Calculated properties

HSE run on O4VY (I4_1/amd, tetragonal), -4.5% biaxial strain in the (001) plane finished: computed bandgap energy = 4.47 eV; vs expt.: unstrained O4VY (I41/amd): band gap 3.8 eV
BEEF-vdW run on As2CuSc3Te2 (P-4m2, tetragonal) finished: computed bandgap energy = 0.56 eV